With DFT (PBE), we obtain for AlIn3 (I4/mmm) (remark: doubtful: it includes the strain energy of another functional's geometry) a mixing energy relative to In and Al in the I4/mmm structure of 119.3 meV per atom.